| Formula | Space group | Method | Remark | Result |
|---|---|---|---|---|
| CaYCuAg | F-43m, No. 216 | MACE-MPA-0 (machine-learned potential) | - | lowest zone-centre optic mode frequency (negative when imaginary) 66.41 cm^-1 |
| YZr2Al | P4/mmm, No. 123 | rVV10 | doubtful | mean Fermi velocity ⟨vF⟩ 2.229 10⁵ m/s |
| HfZrSi | Ima2, No. 46 | DFT-HSE06 | - | volume 19.0 Å3/atom |
| MgSeO4 | I-4, No. 82 | revTPSS | - | average electron effective mass 0.72 m_0 |
| Sc6AsP2S3 | C2/m | r²SCAN-L | - | volume 18.5 Å3/atom |
| ScIrCoGa | F-43m, No. 216 | WC | - | mean density of states in a window of roughly ±0.2 eV centred on EF 0.264 states/eV per atom; mean Fermi velocity ⟨vF⟩ 3.184 10⁵ m/s |
| CuInSi2O6 | R32, No. 155 | DFT-PBEsol | - | bulk modulus B 245 GPa |
| InGa2Al2N5 | R3m, No. 160 | DFT-HSE06 | - | calculated direct gap Eg,dir 2.086 eV; harmonic mean of the directional hole effective masses 0.648 m_0 |